orthorhombic Sb2Se3 (space group Pnma), Ge on Se's site, on the 4c site with 3 Sb neighbours at a mean 2.87 Å; r2SCAN+rVV10; d$_{min}$(Ge–Se), q = +4: 2.51 Å; displacement of Ge from the lattice site in charge state +4: 1.78 Å; d$_{min}$(Ge–Se), q = +2: 2.45 Å; displacement of Ge from the lattice site in charge state +2: 0.63 Å; d$_{min}$(Ge–Se), q = 0: 2.58 Å; displacement of Ge from the lattice site in charge state 0: 0.76 Å